Simulation summary

## hexagonal K₃PoS₂ (P6̄2m, no. 189)
r2SCAN+rVV10 results
Po magnetic moment: 0.06 μB

## tetragonal Ho₅Au₂Sb (I4/mcm, no. 140)
r2SCAN meta-GGA results
Sb 5p orbital occupancy per atom: 3.8
Sb 5p-band center vs. EF (occupied states): -3.07 eV

## monoclinic RbLiSnS₂ (C2/m, no. 12)
r2SCAN + SOC results
valence-band spin splitting: 0.00 meV
coefficient α of the SOC-induced valence-band spin splitting: 0.00 eV Å
conduction-electron spin splitting: 0.00 meV
spin-splitting parameter α of the conduction band: 0.00 eV Å

## rhombohedral Ag₂TiI₆O₁₈ (R3̄, no. 148)
r2SCAN meta-GGA results
ΔEf: -0.6 eV atom⁻¹

## tetragonal CaCu₄Si₂ (I4/mcm, no. 140)
r2SCAN meta-GGA results
worst-axis resistivity scaling figure of merit ρ0 × λ: 16.0 ×10⁻¹⁶ Ω m²

## Ag3GaAl2 (Pmmn)
r2SCAN meta-GGA results
first-neighbor distance r(Ag–Al): 2.73 angstrom
first-neighbor distance r(Ag–Ga): 2.78 angstrom

## LiLaSnTe3 (P21/m)
r2SCAN+rVV10 results
average volume per atom: 32 Å^3/atom

## orthorhombic TaWB (Cmcm, no. 63)
r2SCAN meta-GGA results
Ta 5d orbital occupancy per atom: 3.9
Ta 5d-band center vs. EF (occupied states): -3.55 eV
W 5d orbital occupancy per atom: 4.9
W 5d-band center vs. EF (occupied states): -2.99 eV
B 2p orbital occupancy per atom: 2.6
B 2p-band center vs. EF (occupied states): -4.99 eV

## Na9Co2O7 (Pca21)
r2SCAN+U results
mean atoms-in-molecules (AIM) basin volume for Na: 8.7 Å3
mean atoms-in-molecules (AIM) basin volume for Co: 13.1 Å3
mean atoms-in-molecules (AIM) basin volume for O: 18.7 Å3

## monoclinic Y₆BiSb₂Se₃ (C2/m, no. 12)
r2SCAN+rVV10 results
electric field gradient (EFG) Vzz at bismuth nuclei: 3.78 ×10²¹ V/m²
η of the EFG at Bi: 0.09
abs(CQ) for Bi: 38.6 MHz
highest Bi NQR frequency: 6.43 MHz
electric field gradient (EFG) Vzz at antimony nuclei: 2.37 ×10²¹ V/m²
η of the EFG at Sb: 0.00

## monoclinic ordered WSe₀.₅S₁.₅ (Pm, no. 6)
r2SCAN+rVV10 results
dE_g/dP: -90.7 meV/GPa
theoretical derivative of the band gap with respect to ln V: 3.46 eV
theoretical logarithmic volume derivative of the minimum direct bandgap: 0.51 eV
bulk modulus (K): 38.2 GPa

## tetragonal RbK₂CoO₄ (I4̄2m, no. 121)
r2SCAN+U results
ΔEf: -1.3 eV atom⁻¹

## monoclinic HfZrTiNiPd₃As₄ (Pm, no. 6)
r2SCAN meta-GGA results
Hf 5d orbital occupancy per atom: 3.0
Hf 5d-band center vs. EF (occupied states): -3.17 eV
Zr 4d orbital occupancy per atom: 3.1
Zr 4d-band center vs. EF (occupied states): -2.99 eV
Ti 3d orbital occupancy per atom: 2.9
Ti 3d-band center vs. EF (occupied states): -2.28 eV

## Cu (Fm-3m)
r2SCAN meta-GGA results
plasma energy: 9.25 eV
√⟨v_F²⟩: 11.5 ×10⁵ m/s
λ × ρ0: 6.59 ×10⁻¹⁶ Ω m²
expt.: plasma energy = 9.3 eV (optical constants)

## monoclinic diselenium pentoxide (P2₁/c, no. 14)
r2SCAN+rVV10 results
hole effective mass along the b axis: 2.0 m_0
mh* (14° from c): 2.7 m_0
hole effective mass at 14° from the a* axis: 4.5 m_0

## CH6BeBr3P (Pc)
r2SCAN+rVV10 shifted to the HSE06 gap results
direct absorption onset at α = 1 μm⁻¹: 6.03 eV
theoretical energy difference ΔE (absorption onset minus band gap): 0.15 eV
direct absorption onset at α = 10 μm⁻¹: 6.37 eV
absorption coefficient at 589 nm from direct transitions: 0.00 per μm
limiting efficiency of a 0.5-micrometre-thick solar cell based on the direct absorption spectrum: 0.0 %

## monoclinic dysprosium oxysulfate (C2/c, no. 15)
r2SCAN meta-GGA results
B/G: 2.50
speed of sound (longitudinal): 5.43 km s⁻¹
transverse speed of sound: 2.77 km s⁻¹
mean sound velocity vm: 3.11 km s⁻¹
ΘD: 408 K
amorphous limit of the lattice thermal conductivity: 1.2 W/mK

## monoclinic K₂FeO₃ (C2/c, no. 15)
r2SCAN+U results
energy above the hull (EAH): 13 meV/atom
calculated density: 3.30 g/cm3

## orthorhombic La₂CuAg₃ (Fmmm, no. 69)
r2SCAN meta-GGA results
hyperbolic bandwidth: 0.00 eV
absorptive part ε2 of the interband dielectric function averaged from 800 to 2500 nm: 41

## Sc6CuC4 (Cmcm)
r2SCAN meta-GGA results
ΔEf: -0.5 eV atom⁻¹

## LaIrO4 (P21/c)
r2SCAN meta-GGA results
magnitude of the Ir spin magnetic moment with spin-orbit coupling: 0.67 μB

## orthorhombic Li₂AgSiF₈ (Cmmm, no. 65)
r2SCAN shifted to the HSE06 gap results
theoretical energy difference ΔE (absorption onset minus band gap): 0.03 eV
direct absorption onset at α = 10 μm⁻¹: 3.08 eV
absorption coefficient at 589 nm from direct transitions: 0.00 per μm
limiting efficiency of a 0.5-micrometre-thick solar cell based on the direct absorption spectrum: 2.0 %

## orthorhombic SrNiP₂ (Cmcm, no. 63)
r2SCAN meta-GGA results
Im ε_inter at ħω = 0.5 eV: 75
Im ε_inter at ħω = 0.75 eV: 39
Im ε_inter at ħω = 1 eV: 20
Im ε_inter at ħω = 1.25 eV: 14
Im ε_inter at ħω = 1.5 eV: 12
Im ε_inter at ħω = 2 eV: 11

## tetragonal Ca₃Y (P4/nmm, no. 129)
r2SCAN meta-GGA results
μ0M: 0.037 T
P(EF): -23 %

## tetragonal Y₂NbPt₉ (P4/mmm, no. 123)
r2SCAN meta-GGA results
absorption cross section per unit volume of a small sphere in water from 400 to 700 nm: 7.7 μm²/μm³
absorption cross section per unit volume of a small sphere in water from 700 to 1350 nm: 2.5 μm²/μm³

## Cs3Ho3NpS8 (R-3m)
r2SCAN+rVV10 results
average volume per atom: 30 Å^3/atom

## Mg2CuZn (P4/mmm)
r2SCAN meta-GGA results
unscreened Drude plasma energy: 8.13 eV
first (lowest) plasmon energy: 12.39 eV
−ε1/ε2 at 633 nm: 2.2
percentage of solar radiation absorbed by an opaque slab: 16 %
visible light transmittance of a 10 nm film: 21 %
hyperbolic bandwidth: 0.00 eV

## K4Ba3PaO8 (C2/m)
r2SCAN meta-GGA results
net magnetization: 0.1 μ_B/atom

## tetragonal TaRhPtCu (I4̄m2, no. 119)
r2SCAN meta-GGA results
wavelength of the reflectance dip: 580 nm
R at the reflectance dip: 50 %

## Rb2GaPu3O12 (C2/m)
r2SCAN+U results
μ0M: 0.11 T

## orthorhombic CuGaTeS (I2₁2₁2₁, no. 24)
r2SCAN meta-GGA results
a-axis electron effective mass: 0.13 m_0
me* along c: 0.14 m_0
electron m* (∥ b): 0.16 m_0

## triclinic C₁₈H₂₀CuN₄O₆ (P1̄, no. 2)
r2SCAN+rVV10 shifted to the HSE06 gap results
direct absorption onset at α = 1 μm⁻¹: 3.93 eV
theoretical energy difference ΔE (absorption onset minus band gap): 0.13 eV
direct absorption onset at α = 10 μm⁻¹: 4.65 eV
absorption coefficient at 589 nm from direct transitions: 0.00 per μm
limiting efficiency of a 0.5-micrometre-thick solar cell based on the direct absorption spectrum: 0.1 %